First-principles data

formula & symmetry & method & remark & formation enthalpy [eV/atom] \\
\hline
RuCu4Al5 & P4/mmm & WC & doubtful: it includes the strain energy of another functional's geometry & -0.32 \\
Pb3Si5 & Pmm2 & PET-MAD-S 1.6 (machine-learned potential) & - & 0.32 \\
IrNi2InB & P4/mmm & HSE06 hybrid DFT & - & -0.28 \\
HfW2TiO8 & Cmmm & DFT (PBEsol) & - & -2.63 \\
Sc2SbSe & R-3m & SOGGA & - & -1.31 \\
oP10-iron tetraboride & - & DFT (PBEsol) & - & -0.22 \\
hexagonal MnCoGe & P63/mmc & RPA@PBEsol & doubtful: it includes the strain energy of another functional's geometry & -0.17 \\
MgHfGeO5 & Cmc21 & TM & - & -2.67 \\
GaScGe2O7 & C2 & r²SCAN+D3(BJ) & doubtful: it includes the strain energy of another functional's geometry & -2.35 \\
MgAg2SiS4 & I-4 & AM05 & - & -0.61 \\
Mg2SbN & R-3m & RPA@r²SCAN & - & -0.68 \\
Be2Zn3CdTe6 & P1 & SevenNet-0 (machine-learned potential) & - & -0.44 \\
CaScB4 & P6/mmm & DFT (PBEsol) & - & -0.54 \\
ReMoS3Te & P3m1 & r²SCAN+rVV10 & - & -0.56 \\
Zr7TiC2N2 & Imm2 & LAK & doubtful: it includes the strain energy of another functional's geometry & -0.97 \\
Mg2Hg4Te5Se & Cm & HSE06 hybrid DFT & - & -0.56 \\
cobalt digermanide & Pnnm & r2SCAN meta-GGA & - & 0.07 \\
In2MnSnS4 & I-42m & MACE-MPA-0 (machine-learned potential) & - & -0.36 \\
MgHfCu4Zn2 & P4/mmm & GAM & - & -0.06 \\
In2Ga2STe3 & P3m1 & DFT-LDA & doubtful: it includes the strain energy of another functional's geometry & -0.34 \\
MnSnNi10 & C2/m & SOGGA & - & -0.08 \\
MgPtSi & F-43m & DFT-LDA & - & -0.57 \\
Au2NiSn & P4/mmm & DFT (PBEsol) & - & -0.02 \\
Se4I4BrCl3 & P1 & HSE06+D3(BJ) & - & -0.29 \\
SnZrGe2O7 & C2 & DFT-LDA & doubtful: it includes the strain energy of another functional's geometry & -2.34 \\
LaY3Te4F4 & P2/m & r2SCAN meta-GGA & - & -2.83 \\
C2F4S2 & P21/c & DFT-LDA & doubtful: it includes the strain energy of another functional's geometry & -1.06 \\
CaSnTe2 & P4/mmm & r2SCAN meta-GGA & - & -1.09 \\
ScTiZn & P4/nmm & PBEsol+SOC & doubtful: it includes the strain energy of another functional's geometry & -0.19 \\
Cu3NiAl8 & Pm-3m & HSE06 hybrid DFT & - & -0.26 \\
Lu2WO6 & I-42m & r²SCAN+rVV10 & - & -3.22 \\
BaSr2Zn & P4mm & OFR2 & doubtful: it includes the strain energy of another functional's geometry & -0.08 \\